Computed values

Task: estimate the harmonic transition-state theory on optB88-vdW//rev-vdW-DF2 result for the ALD surface step NH3* + F* → NH2* + HF* on Mo(110) with 7.1 nm⁻² of preadsorbed F (A = 1.12 nm²) (remark: the same calculation in rev-vdW-DF2 missed its lab check on clean surfaces' barriers; the layer rearranges into a higher form than its reference, and a lower one may exist; an adsorbed state may be short-lived).
Answer: base-10 logarithm of the per-site reverse rate constant in s⁻¹ at 300 °C and unit coverages 12.4